Within r²SCAN+U, Sc₂HfVO₆ (R3) is found to have an O 2p PDOS per atom integrated over occupied states of 5.0 and an occupied O 2p band center relative to the valence band maximum of -4.82 eV.
Within r2SCAN, Pd₃Zn₈ (C2/m) is found to have a Pd 4d PDOS per atom integrated over occupied states of 9.6, an occupied Pd 4d band center relative to the Fermi level of -3.50 eV, a Zn 3d PDOS per atom integrated over occupied states of 10 and an occupied Zn 3d band center relative to the Fermi level of -7.71 eV.